Simulation summary

At the r2SCAN meta-GGA level, amorphous Zr63Ti37 (remark: a learned potential made the glass; some cells are partly ordered) shows a mass density ρm of 5.92 g/cc.
At the r²SCAN+rVV10 level, a-(Hf0.54Ti0.46)O2 (remark: a learned potential made the glass) shows a mass density ρm of 7.07 g/cc.
At the r²SCAN+rVV10 level, a-Si33.6Zr5.5O26.8N34.1 (remark: a learned potential made the glass) shows a mass density ρm of 3.17 g/cc.
At the r²SCAN+rVV10 level, a-Al-Ba-O (cation ratio Al:Ba = 79:21) (remark: a learned potential made the glass) shows a mass density ρm of 3.64 g/cc.
According to r²SCAN+rVV10, a-Al16Si12.7Hf8.6Zr3.7O29.5N29.5 (remark: a learned potential made the glass) has a mass density ρm of 5.02 g/cc.
According to r2SCAN meta-GGA, a-Ti-N (31 at.% N, balance Ti) (remark: a learned potential made the glass; some cells are partly ordered) has a mass density ρm of 4.75 g/cc.
According to r2SCAN meta-GGA, amorphous W70Pd18Co12 (remark: a learned potential made the glass; some cells are partly ordered) has a mass density ρm of 16.6 g/cc.
At the r2SCAN meta-GGA level, amorphous Fe61B34W5 (remark: a learned potential made the glass) shows a mass density ρm of 8.00 g/cc.